Calculated properties

Calculations on titanium on the molybdenum site (Ti_Mo) (next to 8 Mo and 4 Ru) in Mo-Ru-Co compound Mo5Ru8Co (Cm, monoclinic) (1 in 15) with GAM yield a mean density of states in a window of roughly ±0.4 eV centred on E_F of 1.074 states/eV per atom.
Calculations on a neutral vacancy on the yttrium sublattice (V_Y) in yttrium hafnium germanide (YHfGe) (P4/nmm, tetragonal) (24-atom cell) with GGA-PBEsol yield a mean density of states in a window of roughly ±0.4 eV centred on E_F of 0.867 states/eV per atom.
Calculations on the (0001) surface plane of silver telluride (Ag3Te) (P63/mmc, hexagonal) (9.5 Å film) with HSE yield a calculated band gap of 0.0 eV.
Calculations on thallium on the lead site (Tl_Pb) (site 2 of 2) in lead cadmium telluride (Pb3CdTe4) (Cmmm, orthorhombic) (1 in 12) with r²SCAN yield a calculated largest energy gap near the Fermi level of 0.222 eV and a calculated ε(lowest unoccupied) − ε(highest occupied) of 0.000 eV.
With PET-OMat-S (machine-learned potential), we obtain for the (001) surface plane of Hf-Ag compound HfAg (P4/nmm, tetragonal) (13.1 Å film) a surface energy per unit area of 2.4 J/m².
With GGA-PBEsol, we obtain for a neutral vacancy on the cobalt sublattice (V_Co) (5-fold site) in yttrium copper cobalt germanide (Y2CuCo3Ge4) (P-4m2, tetragonal) (30-atom cell) an average outward movement of the atoms coordinating the defect site of -0.061 angstrom and a largest host-atom relaxation distance of 0.090 angstrom.
Calculations on a neutral vacancy on the copper sublattice (V_Cu) (next to 8 Cu and 2 Zn) in Y-Cu-Zn compound YCu11Zn (P-1, triclinic) (26-atom cell) with HSE yield a mean density of states in a window of roughly ±0.4 eV centred on E_F of 0.293 states/eV per atom.
Calculations on a nanosheet of In4Se3S (P2/m, monoclinic) (1 layer) with HSE06+D3 (remark: doubtful) yield a harmonic mean of the directional hole effective masses of 3.860 m0.
With rev-vdW-DF2, we obtain for a neutral vacancy on the scandium sublattice (V_Sc) in Mg-Sc-Rh compound Mg3Sc3Rh2 (P-62m, hexagonal) (24-atom cell) a mean density of states in a window of roughly ±0.4 eV centred on E_F of 0.727 states/eV per atom.
Calculations on zinc lead selenide (ZnPb3Se4) (Pm-3m, cubic) with GGA-PBEsol yield an optical reflectivity at a wavelength of 589 nm of 52.55 %, a real refractive index (589 nm) of 4.571, an absorption index k at 589 nm of 2.738, a real refractive index (193 nm) of 1.087 and an absorption index k at 193 nm of 1.535.
With r2SCAN+D3(BJ)-ATM, we obtain for Mg2CdZn3O6 (Pm) a calculated largest energy gap near the Fermi level of 1.485 eV and a calculated ε(lowest unoccupied) − ε(highest occupied) of 1.485 eV.
With r²SCAN, we obtain for neutral helium in an interstitial position (He_i) in barium platinum arsenide (Ba3PtAs4) (Immm, orthorhombic) (40-atom cell) a largest host-atom relaxation distance of 0.028 angstrom.